ordered Sr₀.₇₅Ca₀.₂₅S [Cmmm] was studied in HSE06+BSE, where its n_BSE(589 nm) equals 2.369.

Within HSE06+BSE, YAlSi₂O₇ [C2] is found to have a n_BSE(589 nm) of 1.825.

Within HSE06+BSE, Na3Li5Te4 [P-43m] is found to have a n_BSE(589 nm) of 2.527.

AgHS [Aem2] (+1.5% (100) biaxial strain, out-of-plane dimension fixed) was studied in G0W0+BSE, where its n_BSE(589 nm) equals 2.387.

MgCu2SiS4 [Pmn21] (-3.6% biaxial strain in the (010) plane) was studied in HSE06+BSE, where its n_BSE(589 nm) equals 2.653.

Mg2GeO4 [Fd-3m] (+3.6% uniaxial strain along [001], other dimensions held) was studied in HSE06+BSE, where its n_BSE(589 nm) equals 1.864. Experiment gives unstrained Mg2GeO4 (spinel, Fd-3m) a refractive index of 1.768 (at 589 nm).

CaGeI₄ [C2/m] was studied in HSE06+BSE, where its n_BSE(589 nm) equals 2.761.

Within HSE06+BSE, ScNbO4 [I41/amd] is found to have a n_BSE(589 nm) of 2.219.